Task: estimate the r²SCAN ΔSCF on r²SCAN+rVV10 geometries result for a surface Si atom (bonded to 2 O and C, and to O of the adsorbate; 1.8 Å below the adsorbate-free surface's top heavy atom) beside reacted tBuCOOH (turned into C6H13O2 (with CH3 from the slab, on Si)) on a-SiO₂ (4.1 Si-CH₃/nm²) (at a coverage of 0.69/nm²) (remark: its lab check passed, but had no case like this; one small patch, and a learned potential made the glass; other products may be lower).
Answer: Si 2p3/2 XPS peak position on a binding-energy scale zeroed at the adsorbate-free surface's vacuum level and calibrated with one measured line 107.01 eV, Si 2p3/2 CLS relative to the substrate component -1.08 eV, initial-state contribution to the Si 2p3/2 core-level shift relative to the substrate peak -0.92 eV and Si 2p3/2 XPS shift due to final-state effects, measured from the substrate's own peak -0.16 eV

Q: What does PBEsol ΔSCF on r²SCAN+rVV10 geometries give for a surface Si atom (bonded to H and 2 Si, and to C of the adsorbate; 0.1 Å above the adsorbate-free surface's top heavy atom) beside reacted CF3COOH (inserted into a surface Si-Si bond) on Si(100)-(2×1), with one H on each dimer atom (coverage 0.85 per nm²) (remark: other products may be lower)?
A: The Si 2p3/2 XPS peak position on a binding-energy scale zeroed at the adsorbate-free surface's vacuum level and calibrated with one measured line is 104.52 eV and the Si 2p3/2 CLS relative to the substrate component is 0.53 eV.